First-principles data

reaction Ru(C2H5)Cp(CO)2* → RuCp(CO)2* + C2H5* on Ru(0001) precovered with 7.5 NH per nm², supercell area of 1.59 nm² by RPBE//rev-vdW-DF2 -> energy of the transition state relative to the gas-phase reactant 2.20 eV, energy of the transition state less that on the clean surface, both relative to the gas 1.89 eV
reaction Rh(acac)(CO)2* → Rh(CH3C(O)CHC(CH2)O)(CO)2* + H* on Rh(111) precovered with 5.1 O per nm², 1.57 nm² cell, acac: acetylacetonate by RPBE//rev-vdW-DF2 -> energy of the transition state relative to the gas-phase reactant 0.83 eV, energy of the transition state less that on the clean surface, both relative to the gas 1.08 eV